DFT results

- monoclinic ordered K₀.₅Na₀.₅Pb₂BiSe₂S₂ in P2/m: DFT (r2SCAN) modulus of elasticity in shear 22 GPa, Young modulus 56 GPa